Calculated properties

Within DFT (PBEsol), a silicon dopant on an oxygen site (4-fold site) in M'-GdTaO₄ (1/16 substitution) is found to have an a of 5.106 Å, a cell parameter along the b axis of 5.532 Å, a lattice parameter c of 5.667 Å, an average distance from the dopant site to its nearest neighbor of 1.814 Å and a per-atom volume change ΔV/V_0 of 6.167 %.

Within r2SCAN meta-GGA, an oxygen dopant on a fluorine site (2-fold site) in PdAgF₄ in C2/c (1/16 substitution) is found to have an a of 7.330 Å, a cell parameter along the b axis of 10.96 Å, a lattice parameter c of 5.494 Å, a mean distance between the dopant and its 2 nearest neighbours of 1.935 Å and a per-atom volume change ΔV/V_0 of 0.030 %.

Within DFT (PBEsol), SnSiTe₃ in C2/m is found to have an a of 20.49 Å, a cell parameter along the b axis of 4.149 Å, a lattice parameter c of 7.719 Å, a ρ_calc of 5.396 g cm⁻³, a nearest-neighbor distance averaged over all atoms of 2.693 Å and an angle between the a and c axes of the conventional cell of 96.67 °.

A tantalum dopant on a hafnium site (3-fold site) in Hf₄BiAsP₂ in P6̄m2 (1/16 substitution) was studied in r2SCAN meta-GGA, where its a equals 3.764 Å, its lattice parameter c equals 12.93 Å, its mean distance between the dopant and its 3 nearest neighbours equals 2.479 Å and its per-atom volume change ΔV/V_0 equals -0.629 %.

Within r2SCAN meta-GGA, an arsenic dopant on a tellurium site (next to 1 Au and 2 Sb) in BaAuSbTe₃ in P2₁/m (1/12 substitution) is found to have an a of 9.366 Å, a cell parameter along the b axis of 4.454 Å and a mean distance between the dopant and its 3 nearest neighbours of 2.694 Å.

Within r2SCAN meta-GGA, Ta substituting for Mo in WMoSi2 in P4mm (1 in 8) is found to have an a of 3.180 Å, a lattice parameter c of 5.552 Å, a mean distance between the dopant and its 14 nearest neighbours of 2.849 Å and a per-atom volume change ΔV/V_0 of 0.614 %.

A beryllium dopant on a silicon site (site 1 of 2) in SiO₂ in P1̄ (1/12 substitution) was studied in r2SCAN meta-GGA, where its a equals 4.880 Å, its cell parameter along the b axis equals 7.402 Å, its lattice parameter c equals 7.416 Å, its mean distance between the dopant and its 4 nearest neighbours equals 1.585 Å and its per-atom volume change ΔV/V_0 equals 3.340 %.

Within r²SCAN+D3(BJ), a bromine dopant on a selenium site (site 1 of 4) in 4H-NbSe₂ (1/24 substitution) is found to have an a of 3.457 Å, a lattice parameter c of 25.41 Å, a mean distance between the dopant and its 3 nearest neighbours of 2.681 Å and a per-atom volume change ΔV/V_0 of 0.680 %.

Within r2SCAN meta-GGA, a silicon dopant on a lithium site in LiLa₂FeO₆ in R3̄ (1/4 substitution) (remark: not the ground state) is found to have an a of 5.468 Å, a lattice parameter c of 13.15 Å, a mean distance between the dopant and its 6 nearest neighbours of 1.796 Å and a per-atom volume change ΔV/V_0 of 1.221 %.

A germanium dopant on a tin site in AgCu₄Sn in F4̄3m (1/4 substitution) was studied in r2SCAN meta-GGA, where its a equals 6.954 Å, its mean distance between the dopant and its 16 nearest neighbours equals 2.896 Å and its per-atom volume change ΔV/V_0 equals -1.054 %.

A cadmium dopant on an indium site in InPO₄ in I4₁/amd (1/6 substitution) was studied in r2SCAN meta-GGA, where its a equals 6.721 Å, its lattice parameter c equals 5.932 Å, its mean distance between the dopant and its 8 nearest neighbours equals 2.323 Å and its per-atom volume change ΔV/V_0 equals 1.457 %.

A germanium dopant on a bismuth site in Ga₂AsBi in I4̄2d (x_Ge = 6.25%) was studied in r2SCAN meta-GGA, where its a equals 5.986 Å, its lattice parameter c equals 11.94 Å, its mean distance between the dopant and its 4 nearest neighbours equals 2.468 Å and its per-atom volume change ΔV/V_0 equals -0.940 %.